Computed values

Q: What does HSE06 ΔSCF on r²SCAN+rVV10 geometries give for an O atom (bonded to C, and to Cu of the surface; accepting an H bond from O) of intact adsorbed acetylacetone (enol) on Cu$_{2}$O(111) (clean surface) (θ = 0.81 nm⁻²) (remark: its lab check passed, but had no case like this; another termination may be more stable; the surface is metastable, as it has a lower form; includes a rearrangement of the slab; less sure, as electrons probably drifted into a level that the hole pulls down)?
A: The O 1s core-level binding energy (CLBE, from the surface's pre-adsorption vacuum level, aligned to one measured peak) is 537.49 eV and the O 1s binding energy shift relative to the substrate peak is 1.82 eV.

Task: estimate the r²SCAN+rVV10 result for a Cl atom (bonded to Si; one of 5 alike) of intact adsorbed Si2Cl6 on pristine (101) facet of anatase TiO$_{2}$ (θ = 0.86 nm⁻²) (remark: at best metastable, as a reacted form is lower).
Answer: d(Cl–Si) 2.03 Å and z − z(top heavy atom of the adsorbate-free surface) 2.8 Å

Task: estimate the LAK on r²SCAN geometries result for an O atom (bonded to 2 In and 2 Zn; 3.65 Å from the defect) at interstitial H (charge -1; as H on metal; nearest metals Zn at 1.7 Å, Zn at 1.9 Å, In at 2.3 Å, Zn at 2.5 Å and Zn at 3.1 Å) in amorphous phase of In-Ga-Zn-O with 5:1:6 cation stoichiometry (remark: such values missed their lab check; a learned potential made the glass; usually not the lowest form at this charge; includes a lasting rearrangement of the glass).
Answer: ¹⁷O quadrupole coupling C_Q (eQV_zz/h) -2.21 MHz

Task: estimate the r²SCAN + one-dimensional multiphonon theory with HSE06 coupling result for substitutional Rh on the Ti site (RhTi) in tetragonal strontium titanate (spin magnetic moments of 1 and 0 μB in charge states 0 and -1, respectively) (remark: the carrier changes its orbital on the way; depends on the cell's size; may include a distortion of the host itself; such values missed their lab check badly, and real capture can be far faster).
Answer: direct multiphonon electron capture cross-section at 300 K, charge state 0 8.9e-18 cm²

Task: estimate the DFT-r2SCAN result for P on Si's site next to a vacancy of O in HfSiO4 [I41/amd] (charge -1, atom: Hf with 7 O at 1.99 to 2.36 Å, 2.3 Å from the defect).
Answer: ground-state partial charge on hafnium from Bader analysis 2.67 e and change in Hf Bader charge relative to the perfect crystal -0.07 e

Q: What does HSE06 on r²SCAN geometries give for an O atom (bonded to 4 In; 2.94 Å from the defect) at interstitial H (charge +1; as a hydroxyl; nearest metals Zn at 2.5 Å, In at 2.6 Å, In at 2.7 Å, In at 2.9 Å and In at 3.1 Å) in amorphous indium-zinc oxide (5:1 In:Zn) (remark: such values missed their lab check; a learned potential made the glass; the sign means little, as η is near 1)?
A: The ¹⁷O quadrupole coupling C_Q (eQV_zz/h) is 3.33 MHz.

Q: What does ωB97X-D3(BJ) give for the gas-phase reaction Pt(CH$_{3}$)$_{2}$(COD) + Al(C$_{2}$H$_{5}$)$_{3}$ → Pt(C$_{2}$H$_{5}$)(CH$_{3}$)(COD) + Al(C$_{2}$H$_{5}$)$_{2}$(CH$_{3}$) (cod: 1,5-cyclooctadiene)?
A: The interatomic distance R(Pt-C) of the newly created bond in the first product is 2.06 Å, the Mayer bond order of the first product's new platinum–carbon bond is 0.90, the Pt Hirshfeld charge (first product) is 0.36 e, the d(Al–C) of the new bond in the second product is 1.96 Å, the Al-C Mayer BO (bond formed, product 2) is 1.08 and the Hirshfeld charge of the aluminum atom in the second product is 0.58 e.

Task: estimate the DD-PBE0 on HSE06 geometries result for a pair made of interstitial N and substitutional Sc on the Al site (N$_{i}$–Sc$_{Al}$) in wurtzite aluminum nitride [P6$_{3}$mc, No. 186] (q = +1, S = 1, approx. Cs point group) (remark: such values missed their lab check; not corrected for spin contamination; values under 150 MHz may be the supercell's).
Answer: spin-spin dipolar zero-field splitting parameter D 21097 MHz and magnitude of the zero-field splitting parameter E (spin-spin contribution only) 12 MHz

Task: estimate the r²SCAN with HSE06 band edges result for Sn on P's site in InAlP2 [P-4m2] (remark: this method missed its lab check on levels).
Answer: zero-phonon transition energy for electron capture by the q = 0 defect 1.29 eV, Franck-Condon shift d$_{FC}$ for capture of an electron by a center of charge 0 0.27 eV, average phonon energy ⟨ħω⟩ for electron trapping at a defect of charge 0 28 meV, lower-bound Huang-Rhys factor for capture of an electron by the defect with charge 0 9.7, classical nonradiative multiphonon (NMP) barrier for electron capture in charge state 0 0.94 eV and full width at half maximum of the emission band at 300 K for electron capture at charge 0 0.29 eV

Task: estimate the PBEsol with a finer k-mesh on r²SCAN+rVV10 geometries result for a short-circuited MoN(0001)/Hf$_{0.5}$Zr$_{0.5}$O$_{2}$(001)/MoN(0001) capacitor with a polar Pca2_1 film and N-terminated electrodes (idealized single-domain stack with sharp interfaces, ordered alloy film of 8 cation planes, its in-plane lattice imposed on MoN (NiAs prototype), polarization taken as the change from cubic fluorite) (remark: the same calculation in r2SCAN+rVV10 missed its lab check; the electrode is strained by up to 8.1%; an electrode reconstructed; includes any change in the interface's bonding).
Answer: switching-induced shift of the electron injection barrier (P away from minus toward the electrode) -0.68 eV

Q: What does PBEsol on r²SCAN geometries give for substitutional Ca on the Al site (CaAl) in Ni$_{2}$Al$_{3}$ [P-3m1, No. 164] (most favorable crystallographically distinct site, rich conditions limited only by the pure elements or spontaneous vacancies, no other intermetallics or compounds included) (remark: not checked against measurements)?
A: The dissolution energy of Ca from bulk Ca (Ni-rich) is 1.34 eV and the dissolution energy of Ca from bulk Ca (Al-rich) is 2.38 eV.

Task: estimate the r²SCAN molecular dynamics result for the recoil ejection of O from the surface of TiN(100) with 2 O substituted for each N at 11.2 per nm², from the bare surface (outward normal impulse on the oxygen atom, bound to the surface via 2 titanium neighbors and recessed 0.08 Å from the highest atom, recoil energy 11.31 eV, one trajectory in a 0.71 nm² cell at 0 K).
Answer: max. O restoring force 5.66 eV/Å, O rise at F$_{max}$ 1.07 Å, emission angle with respect to the normal at the moment the oxygen escapes the surface 40 deg, kinetic energy of O parallel to the surface at the moment of escape 0.46 eV, kinetic energy of the substrate when O clears the surface 0.53 eV and largest displacement of any substrate atom when the oxygen atom breaks free of the surface 0.52 Å